Computed values

Crystal; Space group; System; Functional; Theoretical band gap Eg [eV]
TiAuAg; I4mm; -; DFT-HSE06; 0.00
La2Mo4O15; P21/c; +1% biaxial strain in the (001) plane, other dimensions held; DFT-PBEsol; 3.25